| Formula | Symmetry | Theory | Average W Bader charge [e] | Average Ir Bader charge [e] |
|---|---|---|---|---|
| Ir2W | Cmcm | r2SCAN | 1.13 | -0.56 |